DFT results

We ran r²SCAN on Si2 Ti2 Y1 (I4/mmm) (remark: metallic, and in good metals electrons carry most of the heat) and found that its Pugh ratio (K/G) is 1.60, its vl is 6.89 km/s, its shear-wave speed cs is 4.02 km/s, its average speed of sound is 4.46 km/s, its θD is 502 K and its κ_min is 1.2 W/mK.
When Ca1 Nb2 O6 (Pbam) is calculated with r²SCAN, the Pugh ratio (K/G) is 2.05, the vl is 6.71 km/s, the shear-wave speed cs is 3.64 km/s, the average speed of sound is 4.07 km/s, the θD is 514 K and the κ_min is 1.4 W/mK.
When Mn7 O12 (Im-3) is calculated with r2SCAN+U (remark: metallic, and in good metals electrons carry most of the heat), the Pugh ratio (K/G) is 2.30, the vl is 8.06 km/s, the shear-wave speed cs is 4.23 km/s, the average speed of sound is 4.73 km/s, the θD is 653 K and the κ_min is 2.0 W/mK.
When Co1 Cr1 Ru1 (P21/m) is calculated with r²SCAN (remark: metallic, and in good metals electrons carry most of the heat), the Pugh ratio (K/G) is 1.64, the vl is 5.66 km/s, the shear-wave speed cs is 3.28 km/s, the average speed of sound is 3.64 km/s, the θD is 468 K and the κ_min is 1.3 W/mK.
We ran r²SCAN on Co2 Ga2 Mg1 (P4/m) and found that its Pugh ratio (K/G) is 1.64, its vl is 5.50 km/s, its shear-wave speed cs is 3.19 km/s, its average speed of sound is 3.54 km/s, its θD is 443 K and its κ_min is 1.2 W/mK.
When Cu4 Mn1 (I4/m) is calculated with r²SCAN (remark: metallic, and in good metals electrons carry most of the heat), the Pugh ratio (K/G) is 2.46, the vl is 5.09 km/s, the shear-wave speed cs is 2.61 km/s, the average speed of sound is 2.93 km/s, the θD is 380 K and the κ_min is 1.1 W/mK.
When C2H7O8PSr (P21/c) is calculated with r2SCAN+rVV10, the Pugh ratio (K/G) is 1.93, the vl is 5.37 km/s, the shear-wave speed cs is 2.97 km/s, the average speed of sound is 3.31 km/s, the θD is 468 K and the κ_min is 1.4 W/mK.
When Ir1 Rh5 V2 (Amm2) is calculated with r²SCAN (remark: metallic, and in good metals electrons carry most of the heat), the Pugh ratio (K/G) is 1.95, the vl is 6.27 km/s, the shear-wave speed cs is 3.46 km/s, the average speed of sound is 3.86 km/s, the θD is 482 K and the κ_min is 1.3 W/mK.
When Mn3 Rh2 Se8 (C2/m) is calculated with r²SCAN, the Pugh ratio (K/G) is 1.81, the vl is 3.62 km/s, the shear-wave speed cs is 2.04 km/s, the average speed of sound is 2.27 km/s, the θD is 242 K and the κ_min is 0.55 W/mK.
We ran r²SCAN on Ge8 Ni7 (P2/m) (remark: metallic, and in good metals electrons carry most of the heat) and found that its Pugh ratio (K/G) is 2.17, its vl is 5.43 km/s, its shear-wave speed cs is 2.90 km/s, its average speed of sound is 3.24 km/s, its θD is 404 K and its κ_min is 1.1 W/mK.
When Sc1 Zr2 (P6/mmm) is calculated with r²SCAN (remark: metallic, and in good metals electrons carry most of the heat), the Pugh ratio (K/G) is 1.56, the vl is 5.34 km/s, the shear-wave speed cs is 3.14 km/s, the average speed of sound is 3.48 km/s, the θD is 364 K and the κ_min is 0.80 W/mK.
We ran r²SCAN on B2 Fe5 Mn1 Ta2 (P4/mbm) (remark: metallic, and in good metals electrons carry most of the heat) and found that its Pugh ratio (K/G) is 1.49, its vl is 5.89 km/s, its shear-wave speed cs is 3.51 km/s, its average speed of sound is 3.88 km/s, its θD is 521 K and its κ_min is 1.5 W/mK.